a-Sc₂O₃, reaction Sc-O + H2O → Sc-OH + H-O of one molecule with one Sc-O bond, saddle-point configuration, one Sc–O bond (2.02 Å) picked for low saddle-point energy, attacked Sc bound to 6 O, leaving O shared by 3 Sc, angles of 98° and 123° with this bond by r²SCAN+rVV10 (remark: a learned potential made the glass; other bonds change too; the attacked bond doesn't fully break) → q_Bader(attacked Sc) 2.07 e, net atomic charge of the leaving O from Bader analysis -1.34 e, Bader charge of the oxygen from the molecule -1.36 e, Bader charge q(H) of the transferred atom 0.63 e